Computed values

According to transition-state theory on rev-vdW-DF2//r2SCAN+rVV10, the reaction O-H* + Hf(MeCp)2Me(OMe) → O-Hf(MeCp)2(OMe)* + CH4 (Hf(MeCp)2Me(OMe) = methoxo(methyl)bis(methylcyclopentadienyl)hafnium) on methylated amorphous SiO2 (a model of SiOCH), with 2.8 Si-CH3 and 1.4 OH per nm² (1.45 nm² cell, gas at 10 Pa) (remark: this method missed its lab check on sticking probabilities; one patch of a glass that a learned potential made; the slab may have a lower form; with estimated vibrations) has a log10 of the net rate per site in s⁻¹, ignoring competing reactions (150 °C) of -1.2, a log10 of the net rate per site in s⁻¹, ignoring competing reactions (250 °C) of -1.6, a log10 of the net rate per site in s⁻¹, ignoring competing reactions (350 °C) of -1.8 and a log10 of the net rate per site in s⁻¹, ignoring competing reactions (450 °C) of -1.9.
According to HSE06 (partly with r2SCAN force constants) + T-matrix and Boltzmann transport, a substitutional tellurium impurity at the carbon site (TeC) in zinc-blende SiC (q = +2, without phonon-carrier scattering) (remark: the same calculation in r2SCAN missed its lab check on dopants that give free carriers; the defect's scattering is probably a little low; may not be converged in the phonon mesh; rough, as it's largely extrapolated to long waves) has a lattice thermal conductivity at 300 K (1e21 defects/cm³) of 54.9 W/(m K).
According to r²SCAN, a Ga atom (bonded to 4 O; 3.67 Å from the defect) at an O vacancy (charge +2; the missing O was bonded to 2 In, 1 Ga and 1 Zn; nearest metals In at 2.0 Å, Zn at 2.1 Å, Ga at 2.3 Å, In at 2.8 Å and In at 2.8 Å) in InGaZnO<sub>4</sub> quenched into the amorphous state at 3 K ps⁻¹ (remark: such values missed their lab check; a learned potential made the glass; includes a lasting rearrangement of the glass) has a quadrupole coupling C_Q of ⁷¹Ga of -19.0 MHz and a field-gradient asymmetry η of 0.34.
According to rev-vdW-DF2, solid Ga(iPr-amd)3 (molecular crystal, space group R3, 1 formula unit per primitive cell, hypothetical packing copied from the In analogue, an ordered model of a disordered crystal) has a density of 1.225 g/cm³, a lattice constant a of 15.587 Å, a lattice constant c of 9.536 Å and a lowest optical phonon wavenumber at Γ of 53 cm-1.
At the LC-ωPBE-D3(BJ)/SMD//B3LYP-D4 level, the aqueous cleavage of the Si-O bond of Si(OSiH3)2(OCH3)-OSiH3 (a cluster model of SiO2) by HF with H3O⁺ (3 further explicit waters, etchant at 1 mol/L, its parts already together, associative path) (remark: this method missed its lab check) shows a Gibbs energy of the product complex relative to the separated reactants (25 °C) of 24.3 kJ/mol.
At the HSE06 level, CaAuGa (space group Pnma) (at the r2SCAN equilibrium geometry, lattice constants ordered b < a < c) shows a mean Fermi velocity of 7.57 ×10⁵ m/s.
At the r2SCAN+rVV10 level, the etch step *CoCl2 + *Cl → CoCl3(g) (the Co is an adatom, and takes Cl from the terrace) on Co(0001) with 1.2×10¹⁴ Cl/cm² on its terrace (A = 0.84 nm² per surface cell) (remark: the saddle may be that of another motion) shows a Co-Cl distance at the transition state (a bond that the reaction forms) of 3.35 Å, a Co-Cl distance at the transition state (a bond that the reaction breaks, shorter of two) of 2.34 Å, a Co-Cl distance at the transition state (a bond that the reaction breaks, longer of two) of 2.36 Å and a lower bound on the transition state's imaginary frequency of 58 cm-1.
According to LAK on r2SCAN geometries, a Ga atom (neighbours O at 1.85, 1.87 and 1.90 Å; nearest metal Ga at 2.90 Å; 1.52 Å from the defect) with the most spin in its sphere at an O vacancy (charge +1; the missing O was bonded to 1 In and 2 Ga; nearest metals Ga at 1.5 Å, Ga at 1.9 Å, In at 2.4 Å, Ga at 3.5 Å and Ga at 3.5 Å) in amorphous In-Ga-O with In:Ga = 1:2 (remark: not checked against measurements; a learned potential made the glass; the isotropic part lacks core polarization; this form is never the stable one in HSE06) has an isotropic ⁶⁹Ga hyperfine coupling of 1366 MHz, a principal ⁶⁹Ga hyperfine value (smallest in size) of 1305 MHz, a principal ⁶⁹Ga hyperfine value (middle in size) of 1306 MHz and a principal ⁶⁹Ga hyperfine value (largest in size) of 1486 MHz.
At the HSE06//r2SCAN+rVV10 level, the removal of one surface atom as SiCl2(g) on Si(100)-(2×1):H (one H on each dimer atom) with 5.1 H per nm² replaced by Cl (A = 1.18 nm² per surface cell) (remark: not checked against measurements; an upper bound) shows a removal energy (at the easiest site found, with any ligands taken from the surface) of 5.24 eV.
At the r2SCAN-D4/SMD//B3LYP-D4 with no outer waters level, the aqueous conversion of [VF(H2O)5]²⁺ (octahedral, triplet) to [VF(H2O)6]²⁺ (capped trigonal prismatic, triplet) (balanced by liquid water) (remark: not checked against measurements) shows a standard Gibbs energy change at 25 °C of 29.4 kJ/mol.
At the HSE06-D3(BJ)//r2SCAN+rVV10 level, the reaction BH3(g) → BH2* + H* (dissociative adsorption; BH2 goes to the Sb atom and H to the Si atom) at the two atoms of one dimer (bare Si and bare Sb) on clean (001) surface of silicon with 2×1 periodicity (lateral cell area of 2.36 nm²) (remark: r2SCAN+rVV10 missed its lab check on barriers; a higher saddle may lie on the way; the adsorbed state is at another site) shows an activation barrier (from the adsorbed state) of 1.62 eV.
According to transition-state theory on r2SCAN+rVV10, the reaction [C2H3O2]* + Ru(tmm)(CO)3 → [C2H3O2]Ru(tmm)(CO)2* + CO (Ru(tmm)(CO)3 = tricarbonyl(trimethylenemethane)ruthenium) at a full inhibitor layer of acetic acid (bound by AcOH + OH* → C2H3O2* + H2O; 5.6 per nm²), less one molecule per cell, on Cu<sub>2</sub>O(100) with bridging OH at an areal density of 5.6/nm², standing in for copper's native oxide (A = 1.43 nm², P = 10 Pa) (remark: not checked against measurements; an unconfirmed saddle; with estimated vibrations) has a log10 of the net rate per site in s⁻¹, ignoring competing reactions (150 °C) of -17.9, a log10 of the net rate per site in s⁻¹, ignoring competing reactions (250 °C) of -14.8 and a log10 of the net rate per site in s⁻¹, ignoring competing reactions (350 °C) of -12.6.
At the r²SCAN level, interstitial C at the asymmetric 33.6° grain boundary (-2 -13 5)/(-3 -3 2) (Σ33) in bcc Mo (site ranked 64 of 76 from the most stable by a learned potential, 0.72 solute atoms per nm²) shows a shortest C-Mo distance of 1.98 Å, a Bader charge of the C solute of -1.52 e and a Voronoi volume of the C solute of 9.5 Å³.
According to PBEsol, the Y adatom on Al/Y-terminated D019 Al3Y(10-10) (ideal bulk truncation, energetically most favorable termination) (remark: the same calculation in r2SCAN missed its lab check on pure metals' adatoms) has a migration barrier (along [001]) of 1.97 eV and an activation energy of diffusion, formation plus migration (along [001], stoichiometric crystal at 300 °C) of 3.38 eV.
At the rev-vdW-DF2//r2SCAN+rVV10 level, the reaction [O]* + MoCl5 → Cl* + [O]MoCl4 at a full inhibitor layer of butanoic acid (bound by nPrCOOH → C4H7O* + O* + ½ H2; 4.0 per nm²) on clean (110) facet of W (slab cell with a surface area of 1.48 nm²) (remark: not checked against measurements) shows a reaction energy (from the separated reactants to the separated products) of 0.66 eV.
At the ωB97M-V//ωB97X-D3(BJ) level, the reaction TaO(NH<sub>2</sub>)(g) → Ta(NH<sub>2</sub>)(g) + O(g) (remark: not checked against measurements; spin-contaminated) shows a bond dissociation energy at 0 K of 7.86 eV.
At the transition-state theory on rev-vdW-DF2//r2SCAN+rVV10 level, the reaction Hf(NMe2)4 → Hf(NMe2)3* + NMe2* (Hf(NMe2)4 = tetrakis(dimethylamido)hafnium) at a full inhibitor layer of butylphosphonic acid (bound by BuPO3H2 → PC4H10O3* + ½ H2; 5.4 per nm²), less one molecule per cell, on clean (111) facet of Cu (A = 1.48 nm², P = 10 Pa) (remark: not checked against measurements; a surface atom is drawn up, over an unknown barrier; from a constrained structure, not a true saddle; the inhibitors move aside, over an unknown barrier; the reference layer relaxed to a lower form; with estimated vibrations) shows a log10 of the rate constant of the reaction from the adsorbed state in s⁻¹ (250 °C) of -24.1.
According to ωB97M-V//ωB97X-D3(BJ), the gas-phase dissociation AlMe(NEtMe)⁺ → AlMe⁺ + NEtMe (remark: not checked against measurements) has a dissociation energy at 0 K of 4.19 eV.
According to HSE06, interstitial H near the interface of SiO<sub>2</sub> on Si<sub>0.75</sub>Ge<sub>0.25</sub>(110) strained to Si (0.1 Å into the Si0.75Ge0.25 from interface 2, bonded to 2 Si at charge +1, bonded to 1 Si at charge -1, Fermi level at the VBM of Si0.75Ge0.25, against H2 molecules) (remark: one site in one model; its depth differs with its charge; not checked against measurements) has a formation energy (charge +1) of 0.81 eV.
According to a collision-limit estimate on r2SCAN-D4//PBE0-D3(BJ), the gas-phase reaction BiEt3 → BiEt2 + Et (remark: not checked against measurements) has a log10 of an upper bound on the high-pressure rate constant in s⁻¹ (200 °C) of 0.6, a log10 of an upper bound on the high-pressure rate constant in s⁻¹ (300 °C) of 4.0 and a log10 of an upper bound on the high-pressure rate constant in s⁻¹ (400 °C) of 6.4.
According to transition-state theory on CCSD(T)//PBE0-D3(BJ), the gas-phase reaction BMe2(OEt) → BMe2(OH) + C2H4 (remark: not checked against measurements) has a log10 of the high-pressure rate constant in s⁻¹ (200 °C) of -16.6, a log10 of the high-pressure rate constant in s⁻¹ (300 °C) of -11.3 and a log10 of the high-pressure rate constant in s⁻¹ (400 °C) of -7.5.
According to r2SCAN+rVV10//rev-vdW-DF2, the reaction Ti(N(CH3)2)2(Cp)* → Ti(N(CH3)2)(Cp)* + N(CH3)2* on N/Ti-terminated TiN(100) (remark: the same calculation in rev-vdW-DF2 missed its lab check) has an activation barrier from the adsorbed reactant of 1.26 eV.
At the PBE0-D3(BJ) level, gaseous Ru(acnac)3 (acnac: 4-methylamino-3-penten-2-onato) shows a dipole moment of 2.59 D, a HOMO energy of -4.87 eV, a computed HOMO-LUMO gap of 3.10 eV, a zero-point energy of 1217.0 kJ/mol, a standard entropy at 298 K of 771 J/(mol K) and a harmonic wavenumber of the strongest infrared band of 1579 cm-1.
According to PBEsol, In at the coincidence-type interphase boundary between (111)-oriented Cu and (0001)-oriented, Ta-terminated trigonal Ta<sub>2</sub>N (one solute atom per 0.72 nm², with Ta<sub>2</sub>N strained -1.2% and -1.2% to fit a 13:9 surface-cell match at 13.9° rotation) (remark: the same calculation in r2SCAN missed its lab check; an idealized interface, with no sites tried inside the Ta2N; the conductor would break within itself first) has a Rice-Wang change in the work of separation per solute atom (negative if embrittling) (solute on the Ta2N fracture surface) of -0.77 eV.
At the r²SCAN level, a single N-for-O substitution in an amorphous oxide with cation composition In:Ga:Zn = 2:1:2 (original O-site coordination: 1 Zn + 2 In at 1.98, 2.08 and 2.09 Å, respectively) (remark: a learned potential made the glass; not checked against measurements, and a related check on crystals missed; a single hole may be bound too weakly; one site in one model) shows a transition level below conduction band (+1/0) of 0.86 eV, a transition level below conduction band (0/-1) of 0.23 eV, a transition level above valence band (+1/0) of 0.25 eV and a transition level above valence band (0/-1) of 0.89 eV.
At the r²SCAN level, an O atom (bonded to 1 In and 3 Zn; 3.10 Å from the defect) at an O vacancy holding one H (charge +1; as H on metal; the missing O was bonded to 2 Ga and 1 Zn; nearest metals Ga at 1.9 Å, Zn at 1.9 Å, Ga at 2.4 Å, Ga at 3.7 Å and Zn at 3.9 Å) in non-crystalline In–Ga–Zn oxide with [In]:[Ga]:[Zn] = 1:3:2 (remark: such values missed their lab check; a learned potential made the glass) shows a quadrupole coupling C_Q of ¹⁷O of -2.64 MHz and a field-gradient asymmetry η of 0.66.
At the non-spin-polarized r2SCAN+rVV10//rev-vdW-DF2 in VASP level, the reaction NH2CH2CH2NH2* → NH2CH2CH2NH* + H* on NiAl(110) (remark: the same calculation in rev-vdW-DF2 missed its lab check; these minima needn't be the lowest) shows a forward barrier from the local minimum just before the transition state of 0.782 eV and a reverse barrier from the local minimum just after the transition state of 1.070 eV.
According to RPBE//r2SCAN+rVV10, the reaction OH(surface) + 1/2 Cl2(g) → Cl(surface) + 1/2 O2(g) + 1/2 H2(g) on a-HfO<sub>2</sub> surface after ligand exchange of 1.7 OH/nm² by Cl, starting from 6.7 OH/nm² (A = 1.20 nm² per surface cell) (remark: not checked against measurements; a rebuilt layer, which a real surface needn't reach; one patch of a glass that a learned potential made) has a mean reaction energy (from zero up to this coverage) of 0.95 eV.
At the HSE06 on r2SCAN geometries level, an In atom (neighbours O at 2.08, 2.09, 2.11, 2.17 and 2.20 Å; nearest metal Zn at 3.05 Å; 4.82 Å from the defect) at an O vacancy (charge +1; the missing O was bonded to 2 In and 2 Zn; nearest metals In at 2.0 Å, Zn at 2.3 Å, Zn at 2.5 Å, In at 2.7 Å and Zn at 3.2 Å) in amorphous In-Zn-O with In:Zn = 1:2 (remark: not checked against measurements; a learned potential made the glass; it may ionize in a larger cell; this method's Ga and In couplings were 30 to 70% too small in two measured radicals; the isotropic part lacks core polarization; this form is never the stable one in HSE06) shows an isotropic ¹¹⁵In hyperfine coupling of 43.8 MHz, a principal ¹¹⁵In hyperfine value (smallest in size) of 42.5 MHz, a principal ¹¹⁵In hyperfine value (middle in size) of 42.7 MHz and a principal ¹¹⁵In hyperfine value (largest in size) of 46.4 MHz.
According to r2SCAN+rVV10, the reaction Ti* + 4 HCOOH(g) → Ti vacancy holding 4 H + Ti(HCOO)4(g) at a top Ti atom (originally bonded to 5 O) on anatase TiO<sub>2</sub>(101) without adsorbates (A = 1.55 nm² per surface cell) (remark: this method missed its lab check on which materials etch; the last uptake includes an O atom's return to its site) has an overall reaction energy per atom removed of -0.81 eV.
According to PBEsol, the Σ3 (112) symmetric tilt grain boundary about the [1-10] axis in CsCl-type RuAl, with P substituting for Al (segregant areal density 1.15 nm^-2) (remark: not checked against measurements; the solute's site lies off the boundary plane) has a segregation energy from the same sort of site in bulk RuAl (negative if bound) (most stable site) of 0.06 eV.
At the r2SCAN with HSE06 band edges level, a substitutional lead impurity at the aluminum site (PbAl) in B3 AlAs (at the chemical-potential limit giving the lowest formation energy, Δμ(Pb) = -0.18 eV, Δμ(Al) = -1.24 eV (elemental references)) (remark: not checked against measurements) shows a formation energy with Fermi level at valence band top (charge +1) of -0.20 eV, a formation energy with Fermi level at valence band top (charge -1) of 3.34 eV and a formation energy with Fermi level in mid gap of 0.85 eV.